F6 K1 Mn1 Rb1 [F4̄3m], (110) facet, 5.9 Å thick film; HSE; ionisation energy: 9.60 eV
Pt1 S2 [R3̄m], freestanding sheet, 2-layer slab; TASK; ionisation energy: 6.26 eV
ScTaO4 [P2/m], sheet, 3 layers; r2SCAN+D3(BJ); ionisation energy: 8.33 eV
Ba1 F6 Si1 [R3̄m], (112̄0) facet, 3.6 Å thick film; GGA-PBEsol; ionisation energy: 8.45 eV
Bi1 S2 Sb3 Te4 [Pm], freestanding sheet, 1L; r2SCAN+D3(BJ) (remark: doubtful); ionisation energy: 5.21 eV
ordered GaSe₀.₇₅S₀.₂₅ [C2/m], freestanding sheet, 3-layer slab; HISS+SOC (remark: doubtful); ionisation energy: 6.14 eV
In1 Sc1 Se2 [R3̄m], (112̄0) facet, 7.7 Å thick film; TASK; ionisation energy: 4.68 eV
Bi2PoSe2 [R3m], sheet, 2 layers; optB86b-vdW (remark: doubtful); ionisation energy: 6.05 eV
Bi1 Cd1 Cl6 K1 [P312], (112̄0) facet, 13.8 Å thick film; AM05; ionisation energy: 6.88 eV
Br3 La1, thin film exposing the (0001) face, roughly 11 Å in thickness, outermost Br sites occupied by I; HSE; ionisation energy: 6.71 eV
Cd3Se2Te [Cc], (010) surface, 3.8 Å film; HISS; ionisation energy: 6.27 eV
Br3 Cs1 Sr1 [R3c], (112̄0) facet, 12.5 Å thick film; HSE; ionisation energy: 7.31 eV
Ge1 O8 Si1 Sn2 [Imm2], (100) facet, 9.7 Å thick film; r²SCAN; ionisation energy: 7.53 eV
Lu2 O7 Si2 [P2₁/c], (010) facet, 10.6 Å thick film; vdW-DF2; ionisation energy: 7.08 eV
Ag1 F4 La1 [P4/mmm], (101) facet, 9.9 Å thick film; r²SCAN; ionisation energy: 6.17 eV
Hg1 Mg1 S4 Zn2 [R3m], (112̄0) facet, 9.8 Å thick film; HSE; ionisation energy: 6.34 eV